* P42/nmc-phase HfO₂ whose cation sites are 12.5% In and whose O sites are 3.12% vacant, the vacancies compensating the dopant, zero external stress, random alloy modelled by one Hf₂₈In₄O₆₂ SQS: r2SCAN+rVV10 (remark: the tetragonal cell is distorted, and is tetragonal only on average) volume per cation site 33.05 Å³
* production of PF₃⁻ plus Mo(CO)₃ by dissociative attachment of a free electron to vapor-phase Mo(CO)₃(PF₃): PBE0-D3(BJ)//ωB97X-D3(BJ) (remark: not checked against measurements) thermochemical threshold energy at 0 K 1.70 eV
* RuH(PF3)4 adsorbed on Ru(0001): rev-vdW-DF2 (remark: a bond is so stretched that an adsorbate may be little more than its pieces; some starts fell apart, so it may be short-lived) shortest bond from adsorbate Ru to surface Ru 2.74 Å, shortest bond from adsorbate P to surface Ru 2.33 Å, shortest bond from adsorbate F to surface Ru 2.16 Å, shortest bond from adsorbate H to surface Ru 1.90 Å, longest Ru-P bond length within the adsorbate 2.41 Å, longest F-P bond length within the adsorbate 1.79 Å
* unsupported 6-cation-layer ZrO₂ (001) slab cleaved from the monoclinic P21/c phase, each surface carrying 4 added H₂O per 27 Å²: one-shot HSE06 on r2SCAN+rVV10 orbitals and geometries (remark: not checked against measurements; some molecules are loosely bound and turn easily; sensitive to the arrangement of H; the k-mesh can miss a band edge) ionisation energy (mean of both faces) 7.63 eV, electron affinity (mean of both faces) 2.21 eV, calculated band gap (counting any surface states) 5.42 eV
* wurtzite gallium nitride, Ti_Ga center: DD-RSH-CAM distance from the Ti atom to its nearest neighbour, N (charge +1) 1.90 Å, displacement of the Ti atom from the lattice site (charge +1) 0.02 Å, distance from the Ti atom to its nearest neighbour, N (charge 0) 1.97 Å, displacement of the Ti atom from the lattice site (charge 0) 0.06 Å
* F/Si(100), coverage 1.7 F nm⁻², adsorbed on the clean p(2×2) buckled-dimer reconstruction, periodic surface cell, 1.18 nm² in area: HSE06//r2SCAN+rVV10 (remark: r2SCAN+rVV10 missed its lab check on level shifts) shift of the vacuum level from the unmodified surface (against the potential deep in the slab) 0.33 eV
* the gas-phase reaction Sn(NEtMe)4 → Sn(NEtMe)3 + NEtMe: a collision-limit estimate on ωB97M-V//PBE0-D3(BJ) (remark: not checked against measurements) log10 of an upper bound on the high-pressure rate constant in s⁻¹ (200 °C) -6.3, log10 of an upper bound on the high-pressure rate constant in s⁻¹ (300 °C) -1.6, log10 of an upper bound on the high-pressure rate constant in s⁻¹ (400 °C) 1.7
* reaction Rh(acac)(CO)2* → Rh(CO)2* + acac* on Rh(111) precovered with 23.5 B per nm², 1.57 nm² cell, acac: acetylacetonate: RPBE//rev-vdW-DF2 (remark: the layer has a lower arrangement that the search missed; the saddle has no imaginary mode on a rigid slab; the surface itself rearranges; the search may have missed a lower arrangement of the layer) energy of the transition state relative to the gas-phase reactant 0.50 eV
* reaction Sc(SiH₃)Cl₂(g) + e⁻ → ScCl₂⁺(g) + SiH₃(g) + 2e⁻: CCSD(T)//ωB97X-D3(BJ) (remark: not checked against measurements) thermochemical threshold energy at 0 K 9.60 eV
* Si-doped tetragonal HfO₂ (P42/nmc) with 6.25% of the cation sites substituted, polar-phase (111) in-plane lattice, ε_∥ = +3%, this phase in its lowest-energy epitaxial orientation, single quasirandom Hf₃₀Si₂O₆₄ supercell: r2SCAN+rVV10 (remark: the tetragonal cell is distorted, and is tetragonal only on average) mean Born effective charge of Si 3.79 e, mean Born effective charge of Hf 5.16 e, mean Born effective charge of O -2.54 e
* RuAl (Pm-3m), randomly placed interstitial H atoms, 2.8 per 100 lattice sites: r2SCAN on PBEsol geometries density of states at the Fermi level 0.71 states/(eV atom)
* wurtzite GaN doped with 16.7% Sc on the cation sites, (0001) film with ε_xx = ε_yy = +3% in the film plane, one Ga₄₀Sc₈N₄₈ SQS supercell, all dipoles reversed together via the layered hexagonal structure: r2SCAN+rVV10 (remark: not checked against measurements) switching barrier 300.0 meV per formula unit, energy of the reversed state relative to the start, with the dopants left in place 0.0 meV per formula unit